Computed values

When cubic GaAs is calculated with evGW0, the calculated band gap is 1.5 eV. When GaAs (F-43m) is measured, the band gap is 1.42 eV (zincblende, 298 K).

When the (011) face of Sn₂Pd₂Mg [Pmmn] is calculated with r²SCAN, the surface formation energy is 0.9 J/m².